Calculated properties

- clean Ta(110), C atom (bonded to 3 F and C; one of 2 alike) of intact adsorbed hexafluoroacetylacetone (enol), adsorption density 0.81 nm⁻²: r2SCAN ΔSCF on r2SCAN+rVV10 geometries (remark: its lab check passed, but had no case like this) C 1s binding energy (referenced to the Fermi level, calibrated to one measured line) 291.63 eV